Simulation summary

* Ge2Y2Te5 in P-3m1, -3% biaxial strain in the (0001) plane: rev-vdW-DF2 unit cell dimension a 4.167 Å, unit-cell edge length c 17.76 Å, crystal density 5.976 g/cm^3, nearest-neighbor distance averaged over all atoms 2.959 Å, minimum first-shell coordination distance d$_{min}$ of Ge 2.960 Å, distance from germanium to the furthest atom in its first coordination sphere 2.984 Å